Calculated properties

crystal & case & method & remark & result \\
\hline
dissociation of adsorbed CHNH into adsorbed CNH and H on the Si/Ti-terminated Ti$_5$Si$_3$(0001) surface & - & optB88-vdW//rev-vdW-DF2 & not checked against measurements; the program warned about an electronic state; an adsorbed atom has sunk below the surface & energy of reaction with all species adsorbed separately -0.82 eV \\
reaction C2H6* → 2 CH3* on Al/Cu-terminated η2-CuAl(001) (axes b < c < a) & - & RPBE//rev-vdW-DF2 & not checked against measurements & energy of reaction with all species adsorbed separately -0.38 eV \\
the reaction Ir(acac)(CO)2* + O* → Ir(CO)2* + CH3C(O)2CHC(CH3)O* on Ir(100) & acac: acetylacetonate & RPBE//rev-vdW-DF2 & this method puts whole depositions too far uphill & energy of reaction with all species adsorbed separately -0.19 eV \\
bare Ge(100), with buckled dimers (p(2×2)) & reaction AlMe2* → AlMe* + Me* (further dissociation; following AlMe3 → AlMe2* + Me*; the grafted Al is bonded to two Ge of the surface), 1.28 nm² slab cell & rev-vdW-DF2//r2SCAN+rVV10 & not checked against measurements & net energy change on reaction, ΔE -0.11 eV; reaction energy for forming the product at the most favourable site found -0.38 eV \\